Task: estimate the HSE06 ΔSCF on r2SCAN geometries result for an O atom (neighbours In at 2.08 Å (which has 4 O), In at 2.10 Å (6 O), In at 2.15 Å (5 O); 2.6 Å from the defect) at an O vacancy holding two H (charge 0; as two H on metals; the missing O was bonded to 2 In and 2 Ga; nearest metals Ga at 2.2 Å, In at 2.3 Å, In at 2.4 Å, Ga at 2.5 Å and In at 3.4 Å) in amorphous In-Ga-Zn oxide (In:Ga:Zn = 2:3:1) (remark: not checked against measurements; a learned potential made the glass).
Answer: O 1s BE shift vs. mean O BE of the defect-free film -1.16 eV

Q: What does r2SCAN ΔSCF give for an O atom (neighbours Zn at 1.99 Å (which has 4 O), In at 2.14 Å (5 O), In at 2.23 Å (6 O), In at 2.34 Å (6 O)) in amorphous indium gallium zinc oxide with an atomic ratio of In:Ga:Zn = 4:1:1 (pristine structure from quench run 6) (remark: not checked against measurements; a learned potential made the glass)?
A: The O 1s BE shift vs. mean O BE of the defect-free film is 0.03 eV.

Task: estimate the r2SCAN ΔSCF result for an O atom (neighbours Zn at 2.03 Å (which has 5 O), In at 2.15 Å (5 O), In at 2.16 Å (6 O), In at 2.21 Å (5 O)) in amorphous indium gallium zinc oxide with an atomic ratio of In:Ga:Zn = 5:1:6 (pristine structure from quench run 5) (remark: not checked against measurements; a learned potential made the glass).
Answer: O 1s BE shift vs. mean O BE of the defect-free film 0.10 eV

Q: What does LAK ΔSCF on r2SCAN geometries give for an O atom (of a hydroxyl; neighbours Zn at 1.97 Å (which has 4 O), Zn at 2.08 Å (5 O), Zn at 2.21 Å (5 O); H at 0.976 Å; 0.98 Å from the defect) at interstitial H (charge +1; as a hydroxyl; nearest metals Zn at 2.4 Å, Zn at 2.5 Å, Zn at 2.5 Å, Zn at 2.7 Å and In at 3.2 Å) in amorphous indium gallium zinc oxide with an atomic ratio of In:Ga:Zn = 1:1:4 (remark: a learned potential made the glass; without the cell's charged background, about 0.2 eV higher per unit of positive charge)?
A: The O 1s BE shift vs. mean O BE of the defect-free film is 1.82 eV.